| Compound | Symmetry | Theory | Result |
|---|---|---|---|
| MgZn2-type ZrRu2 | - | DFT (r2SCAN) | electronic DOS in a window of about ±0.4 eV centered on the Fermi energy 0.967 states/eV per atom |
| ScAlB2N4 | Pm | DFT-PBEsol | unit-cell edge length a 4.428 angstrom; b-axis length 2.870 angstrom; lattice constant c 5.354 angstrom; density 3.654 g/cm³; mean nearest-neighbor separation 1.652 angstrom; angle between the a and c axes of the conventional cell 92.19 degrees |